| formula | system | theory | remark | reaction energy of filling the O vacancy (negative if favourable) (from ½F2, charge 0 when empty and +1 when filled, Fermi level at the conduction band minimum) [eV] | reaction energy of filling the O vacancy (negative if favourable) (from ½F2, charge +2 when empty and +1 when filled, Fermi level at the conduction band minimum) [eV] |
|---|---|---|---|---|---|
| single F-for-O substitution in an amorphous oxide with cation composition In:Ga:Zn = 2:1:1 | at an O site originally bonded to Zn at 1.94 Å, In at 2.12 Å, In at 2.14 Å, In at 2.19 Å | HISS | a learned potential made the glass; not checked against measurements; one site in one model | -4.34 | -5.30 |